First-principles data

| formula | symmetry | system | theory | result |
|---|---|---|---|---|
| BaSr₂Ga₂Si₂ (010) surface | Immm | 12.1 Å thick | DFT (PBEsol) | density of electronic states g(E) within roughly 0.2 eV on either side of the Fermi level 0.589 states/eV per atom |
| L12 Pt3Sn | Pm-3m | - | DFT-LDA | density of electronic states g(E) within roughly 0.2 eV on either side of the Fermi level 0.312 states/eV per atom; avg. Fermi velocity vF 3.058 10⁵ m/s |
| SrMgLaIn | P4mm | (110) surface, 11.1 Å film | r2SCAN meta-GGA | density of electronic states g(E) within roughly 0.2 eV on either side of the Fermi level 0.920 states/eV per atom |
| Mn₄FeNi₅ (110) surface | P4/mmm | 7.7 Å thick | DFT (PBEsol) | density of electronic states g(E) within roughly 0.2 eV on either side of the Fermi level 0.781 states/eV per atom; spin polarization near the Fermi level -31.91 %; largest atomic spin magnetic moment 3.825 μ_B |
| BaRu₂O₈ (110) surface | C2/m | 4.7 Å thick | r2SCAN meta-GGA | density of electronic states g(E) within roughly 0.2 eV on either side of the Fermi level 0.626 states/eV per atom; spin polarization near the Fermi level 99.73 %; largest atomic spin magnetic moment 0.451 μ_B |
| La₃Y₂ (0001) surface | R-3m | 14.6 Å thick | DFT-LDA | density of electronic states g(E) within roughly 0.2 eV on either side of the Fermi level 1.501 states/eV per atom |
| ZrTi₂In₅ (100) surface | I4/mmm | 6.4 Å thick | r2SCAN meta-GGA | density of electronic states g(E) within roughly 0.2 eV on either side of the Fermi level 0.972 states/eV per atom |
| TaMoS3Se | Cm | - | rVV10 | density of electronic states g(E) within roughly 0.2 eV on either side of the Fermi level 0.552 states/eV per atom; shear modulus (VRH average) 32.37 GPa; VRH-averaged elastic modulus E 80.90 GPa; isotropic Poisson ratio (VRH) 0.250 |